First-principles data

* interstitial O2 molecule in a-InZnO with In:Zn = 1:2: DD-PBE0 (remark: a learned potential made the glass; not checked against measurements, and a related check on crystals missed) std. dev. of the (0/-2) CTL over sites bordering voids 0.11 eV, std. dev. of the (0/-1) CTL over sites bordering voids 0.17 eV, std. dev. of the (-1/-2) CTL over sites bordering voids 0.29 eV
* interstitial O2 molecule in a-InGaO with In:Ga = 1:2: r2SCAN meta-GGA (remark: a learned potential made the glass; not checked against measurements, and a related check on crystals missed) std. dev. of the (0/-2) CTL over sites bordering voids 0.21 eV, std. dev. of the (0/-1) CTL over sites bordering voids 0.32 eV, std. dev. of the (-1/-2) CTL over sites bordering voids 0.16 eV
* an interstitial O2 molecule in amorphous In-Zn oxide (In:Zn = 1:5): HISS (remark: a learned potential made the glass; not checked against measurements, and a related check on crystals missed) std. dev. of the (-1/-2) CTL over sites bordering voids 0.57 eV
* single O2 molecule in an interstitial position in low-density (5.24 g/cm³) amorphous InGaZnO4: r2SCAN meta-GGA (remark: a learned potential made the glass; not checked against measurements, and a related check on crystals missed) std. dev. of the (0/-2) CTL over sites bordering voids 0.19 eV, std. dev. of the (0/-1) CTL over sites bordering voids 0.24 eV, std. dev. of the (-1/-2) CTL over sites bordering voids 0.31 eV
* interstitial O2 in a-InGaZnO with In:Ga:Zn = 1:2:1: HISS (remark: a learned potential made the glass; not checked against measurements, and a related check on crystals missed) std. dev. of the (0/-2) CTL over sites bordering voids 0.19 eV, std. dev. of the (0/-1) CTL over sites bordering voids 0.30 eV, std. dev. of the (-1/-2) CTL over sites bordering voids 0.23 eV